First-principles data

amorphous In-Ga oxide (In:Ga = 1:1), O atom (bonded to 3 In and 1 Ga; 3.69 Å from the defect) at interstitial H (charge -1; as a hydroxyl; nearest metals Ga at 2.3 Å, Ga at 2.6 Å, In at 2.6 Å, Ga at 2.6 Å and In at 2.7 Å)
functional: DFT (r2SCAN)
remark: not checked against measurements; a learned potential made the glass; metals trap two of the electrons, and in HSE06 such forms are almost never as stable as charge +1; includes a lasting rearrangement of the glass; without the cell's charged background, about 0.2 eV higher per unit of positive charge; with the core hole its sign may differ
initial-state O 1s core-level binding energy shift relative to the O average in the defect-free film: -0.16 eV
initial-state O 1s core-level shift (CLS) from the same atom's binding energy in the pristine structure: -0.14 eV

amorphous In-Zn mixed oxide with a molar In-to-Zn ratio of 1:1, O atom (bonded to 3 In and 1 Zn; 3.70 Å from the defect) at an O vacancy (charge +2; the missing O was bonded to 1 In and 2 Zn; nearest metals Zn at 2.1 Å, Zn at 2.1 Å, In at 2.5 Å, In at 3.4 Å and Zn at 3.5 Å)
functional: DFT (r2SCAN)
remark: not checked against measurements; a learned potential made the glass; without the cell's charged background, about 0.2 eV higher per unit of positive charge; with the core hole its sign may differ
initial-state O 1s core-level binding energy shift relative to the O average in the defect-free film: 0.92 eV
initial-state O 1s core-level shift (CLS) from the same atom's binding energy in the pristine structure: 0.58 eV

amorphous phase of In-Ga-Zn-O with 2:3:1 cation stoichiometry, O atom (bonded to 1 In, 2 Ga and 1 Zn; 2.75 Å from the defect) at an O vacancy holding one H (charge -1; as H on metal; the missing O was bonded to 2 In, 1 Ga and 1 Zn; nearest metals In at 2.1 Å, Zn at 2.1 Å, Ga at 2.3 Å, In at 2.9 Å and Ga at 3.4 Å)
functional: DFT (r2SCAN)
remark: not checked against measurements; a learned potential made the glass; it may ionize in a larger cell; metals trap two of the electrons, and in HSE06 such forms are almost never as stable as charge +1; without the cell's charged background, about 0.2 eV higher per unit of positive charge; with the core hole its sign may differ
initial-state O 1s core-level binding energy shift relative to the O average in the defect-free film: -0.22 eV
initial-state O 1s core-level shift (CLS) from the same atom's binding energy in the pristine structure: -0.23 eV

amorphous In-Ga mixed oxide with a molar In-to-Ga ratio of 2:1, O atom (bonded to 2 In and 2 Ga; 3.41 Å from the defect) at an O vacancy holding one H (charge -1; as H on metal; the missing O was bonded to 1 In and 2 Ga; nearest metals In at 1.7 Å, Ga at 1.9 Å, Ga at 2.4 Å, In at 3.2 Å and Ga at 3.4 Å)
functional: DFT (r2SCAN)
remark: not checked against measurements; a learned potential made the glass; it may ionize in a larger cell; metals trap two of the electrons, and in HSE06 such forms are almost never as stable as charge +1; without the cell's charged background, about 0.2 eV higher per unit of positive charge; with the core hole its sign may differ
initial-state O 1s core-level binding energy shift relative to the O average in the defect-free film: -0.38 eV
initial-state O 1s core-level shift (CLS) from the same atom's binding energy in the pristine structure: -0.26 eV